DFT results

We ran r²SCAN+rVV10 on Ta₃SiBi₂ in P1 and found that its total magnetic moment per atom is 0.00 μB/atom.
When Lu₂VO₅ in C2/m is calculated with r²SCAN+U, the total magnetic moment per atom is 0.00 μB/atom.
We ran DFT-r2SCAN on La₂HfO₄ in I4/mmm and found that its total magnetic moment per atom is 0.00 μB/atom.
When Mg₂Si₂Te₃ in R3̄m is calculated with optB86b-vdW, the total magnetic moment per atom is 0.00 μB/atom.